Simulation summary

Task: estimate the PBEsol + Boltzmann transport result for the (111) surface of fcc copper covered by an ordered hydrogen overlayer of one atom per primitive surface cell (primitive surface cell) (remark: the same calculation in r2SCAN missed its lab check; the layer's order was imposed; the layer has no moiré or disorder to scatter from).
Answer: non-specularity 1 − p of electron scattering (0 if specular) 0.199 and one surface's contribution to (ρ − ρ$_0$)d in a thick film 2.30 μΩ cm nm

Q: What does PBEsol + Boltzmann transport give for face-centered cubic Ir(111) with a 0.25 ML homoepitaxial adlayer of randomly occupied lattice sites (mean of 2 samples, 102 Å² surface cell) (remark: the same calculation in r2SCAN missed its lab check)?
A: The non-specularity 1 − p of electron scattering (0 if specular) is 0.834 and the one surface's contribution to (ρ − ρ$_0$)d in a thick film is 4.90 μΩ cm nm.

Q: What does LAK + Boltzmann transport give for C/NiSi(010), MnP-type substrate, one adsorbed C atom per cell (114 Å² surface cell) (remark: the same calculation in r2SCAN missed its lab check on pure metals)?
A: The non-specularity 1 − p of electron scattering (0 if specular) is 0.794, the surface-scattering contribution to the resistivity–thickness product per surface, thick-film limit, averaged over current directions is 17.27 μΩ cm nm, the resistivity size-effect coefficient per surface, Δρ × t, thick-film limit, transport along [100] is 13.77 μΩ cm nm, the resistivity size-effect coefficient per surface, Δρ × t, thick-film limit, transport along [001] is 20.77 μΩ cm nm, the diffuse scattering cross section per defect is 44.9 Å² and the added resistivity × thickness versus the clean surface, scaled to one defect per nm² is 9.77 μΩ cm nm.

Task: estimate the LAK + Boltzmann transport result for bare, flat fcc Rh(331) surface (primitive surface cell) (remark: the same calculation in r2SCAN missed its lab check).
Answer: non-specularity 1 − p of electron scattering (0 if specular) 0.899, surface-scattering contribution to the resistivity–thickness product per surface, thick-film limit, averaged over current directions 5.13 μΩ cm nm, resistivity size-effect coefficient per surface, Δρ × t, thick-film limit, transport along [1$\bar{1}$0] 3.67 μΩ cm nm, resistivity size-effect coefficient per surface, Δρ × t, thick-film limit, transport along [11$\bar{6}$] 6.58 μΩ cm nm, surface diffuseness 1 − p of the unrelaxed structure (0 = fully specular) 0.859 and resistivity increase due to surface scattering times film thickness, per surface, for thick films with specularity set to zero 5.70 μΩ cm nm

Task: estimate the r2SCAN + Boltzmann transport result for CsCl-type RuAl(110) with random on-lattice roughness from 0.25 ML of self-adatoms (mean of 2 samples, 101 Å² surface cell) (remark: this method missed its lab check on pure metals).
Answer: non-specularity 1 − p of electron scattering (0 if specular) 0.724, surface-scattering contribution to the resistivity–thickness product per surface, thick-film limit, averaged over current directions 7.89 μΩ cm nm, resistivity size-effect coefficient per surface, Δρ × t, thick-film limit, transport along [001] 4.37 μΩ cm nm and resistivity size-effect coefficient per surface, Δρ × t, thick-film limit, transport along [1$\bar{1}$0] 11.41 μΩ cm nm

Task: estimate the r2SCAN + Boltzmann transport result for clean RhSi(010) surface (MnP-type structure) (primitive surface cell) (remark: this method missed its lab check on pure metals).
Answer: non-specularity 1 − p of electron scattering (0 if specular) 0.697, surface-scattering contribution to the resistivity–thickness product per surface, thick-film limit, averaged over current directions 138.72 μΩ cm nm, resistivity size-effect coefficient per surface, Δρ × t, thick-film limit, transport along [100] 228.42 μΩ cm nm, resistivity size-effect coefficient per surface, Δρ × t, thick-film limit, transport along [001] 48.94 μΩ cm nm, surface diffuseness 1 − p of the unrelaxed structure (0 = fully specular) 0.787 and resistivity increase due to surface scattering times film thickness, per surface, for thick films with specularity set to zero 199.16 μΩ cm nm

Task: estimate the PBEsol with spin–orbit coupling + Boltzmann transport result for MnP-type PtSi(010) with random on-lattice roughness from 0.5 ML of self-adatoms (mean of 2 samples, 134 Å² surface cell) (remark: the same calculation in r2SCAN missed its lab check on pure metals).
Answer: non-specularity 1 − p of electron scattering (0 if specular) 0.838, surface-scattering contribution to the resistivity–thickness product per surface, thick-film limit, averaged over current directions 23.26 μΩ cm nm, resistivity size-effect coefficient per surface, Δρ × t, thick-film limit, transport along [100] 22.04 μΩ cm nm and resistivity size-effect coefficient per surface, Δρ × t, thick-film limit, transport along [001] 24.46 μΩ cm nm

Q: What does PBEsol with spin–orbit coupling + Boltzmann transport give for CsCl-type IrAl(110) with an ordered adlayer of one O atom per primitive surface cell (primitive surface cell) (remark: the same calculation in r2SCAN missed its lab check on pure metals; the layer's order was imposed; the layer has no moiré or disorder to scatter from)?
A: The non-specularity 1 − p of electron scattering (0 if specular) is 0.278, the surface-scattering contribution to the resistivity–thickness product per surface, thick-film limit, averaged over current directions is 12.08 μΩ cm nm, the resistivity size-effect coefficient per surface, Δρ × t, thick-film limit, transport along [001] is 1.18 μΩ cm nm and the resistivity size-effect coefficient per surface, Δρ × t, thick-film limit, transport along [1$\bar{1}$0] is 23.40 μΩ cm nm.

Task: estimate the PBEsol + Boltzmann transport result for bcc Mo(100) under a graphene monolayer (159 Å² surface cell) (remark: the same calculation in r2SCAN missed its lab check; the bare face reconstructs in this cell).
Answer: non-specularity 1 − p of electron scattering (0 if specular) 0.716 and one surface's contribution to (ρ − ρ$_0$)d in a thick film 8.77 μΩ cm nm

Task: estimate the r2SCAN + Boltzmann transport result for hcp Ru(10$\bar{1}$0) with 7.6 × 10¹⁴ O atoms/cm², randomly deposited and annealed (mean of 2 samples, cut with its top layer 0.78 Å above the next, 92 Å² surface cell) (remark: this method missed its lab check; the samples are probably one ordered structure).
Answer: non-specularity 1 − p of electron scattering (0 if specular) 0.798, surface-scattering contribution to the resistivity–thickness product per surface, thick-film limit, averaged over current directions 5.40 μΩ cm nm, resistivity size-effect coefficient per surface, Δρ × t, thick-film limit, transport along [1$\bar{2}$10] 7.05 μΩ cm nm and resistivity size-effect coefficient per surface, Δρ × t, thick-film limit, transport along [0001] 3.74 μΩ cm nm

Q: What does r2SCAN + Boltzmann transport give for bcc W(110) roughened by 0.25 monolayer of its own atoms on random lattice sites (mean of 2 samples, 114 Å² surface cell) (remark: this method missed its lab check)?
A: The non-specularity 1 − p of electron scattering (0 if specular) is 0.680, the surface-scattering contribution to the resistivity–thickness product per surface, thick-film limit, averaged over current directions is 9.89 μΩ cm nm, the resistivity size-effect coefficient per surface, Δρ × t, thick-film limit, transport along [001] is 12.69 μΩ cm nm and the resistivity size-effect coefficient per surface, Δρ × t, thick-film limit, transport along [1$\bar{1}$0] is 7.09 μΩ cm nm.

Q: What does r2SCAN + Boltzmann transport give for L10 TiAl(111) with one adsorbed H atom per cell (111 Å² surface cell) (remark: this method missed its lab check on pure metals)?
A: The non-specularity 1 − p of electron scattering (0 if specular) is 0.842, the surface-scattering contribution to the resistivity–thickness product per surface, thick-film limit, averaged over current directions is 15.36 μΩ cm nm, the resistivity size-effect coefficient per surface, Δρ × t, thick-film limit, transport along [1$\bar{1}$0] is 12.62 μΩ cm nm, the resistivity size-effect coefficient per surface, Δρ × t, thick-film limit, transport along [11$\bar{2}$] is 18.10 μΩ cm nm, the diffuse scattering cross section per defect is 1.8 Å² and the added resistivity × thickness versus the clean surface, scaled to one defect per nm² is 0.33 μΩ cm nm.